cubic PrMg(110)/rhombohedral BiFeO₃(112̄0) stack / r2SCAN+rVV10 (remark: this method failed a lab check: work of separation) / work per unit area to separate the interface into two free surfaces: 3.49 J m⁻²
cubic Pd₃Sn(100)/tetragonal ZrS(001) stack / r2SCAN+rVV10 / work per unit area to separate the interface into two free surfaces: 1.99 J m⁻² / shortest film–substrate distance: 2.34 Å / Φ(film) − Φ(substrate): 1.69 eV
cubic Ni(110)/orthorhombic SrY₂O₄(100) stack, lattice match 3 / r2SCAN+rVV10 (remark: this method failed a lab check: work of separation) / work per unit area to separate the interface into two free surfaces: 1.27 J m⁻²
Rh(001)/Li₃PO₄(110) (lithiophosphate type) interface / r2SCAN+rVV10 (remark: this method failed a lab check: a work of adhesion's change between two substrates) / reversible work per unit area to separate the interface into two free surfaces: 0.620 J m⁻² / W_adh (upper limit 2 × metal surface energy): 0.618 J m⁻² / wetting angle: 143 °
Au(111)/SrO(001) (rock salt type) interface / r2SCAN+rVV10 (remark: this method failed a lab check: a work of adhesion's change between two substrates) / reversible work per unit area to separate the interface into two free surfaces: 0.860 J m⁻² / W_adh (upper limit 2 × metal surface energy): 0.856 J m⁻² / wetting angle: 107 °
monoclinic Lu₂SiO₅(111̄)/rhombohedral CaGa₂As₂(101̄4) stack / r2SCAN+rVV10 / work per unit area to separate the interface into two free surfaces: 1.28 J m⁻² / shortest film–substrate distance: 1.99 Å / interface dipole (ID): -1.33 eV
rhombohedral ZnSnO₃(112̄0)/monoclinic SrNb₂O₆(010) stack / r2SCAN+rVV10 / work per unit area to separate the interface into two free surfaces: 1.63 J m⁻² / shortest film–substrate distance: 1.93 Å / interface dipole (ID): 0.830 eV
Pa-3 MgSe2(110) on I-42d CuInSe2(101) / r2SCAN+rVV10 / work per unit area to separate the interface into two free surfaces: 0.784 J m⁻² / shortest film–substrate distance: 2.57 Å / interface dipole (ID): -0.502 eV
hexagonal Ta₃AlC₂(0001)/hexagonal Ta₂AlC(0001) stack, lattice match 2 / r2SCAN+rVV10 / work per unit area to separate the interface into two free surfaces: 5.73 J m⁻² / shortest film–substrate distance: 2.72 Å / Φ(film) − Φ(substrate): -0.0622 eV
cubic SrTiO₃(110)/orthorhombic LaScO₃(100) stack / r2SCAN+rVV10 / work per unit area to separate the interface into two free surfaces: 2.84 J m⁻² / shortest film–substrate distance: 1.96 Å / interface dipole (ID): 0.249 eV
Nb(110)/LaScO₃(001) (orthorhombic perovskite type) interface / r2SCAN+rVV10 (remark: this method failed a lab check: a work of adhesion's change between two substrates) / reversible work per unit area to separate the interface into two free surfaces: 2.08 J m⁻² / W_adh (upper limit 2 × metal surface energy): 2.08 J m⁻² / wetting angle: 99.2 °
hexagonal Zr(0001)/hexagonal Li₃As(101̄0) stack, lattice match 3 / r2SCAN+rVV10 (remark: this method failed a lab check: work of separation) / work per unit area to separate the interface into two free surfaces: 1.28 J m⁻²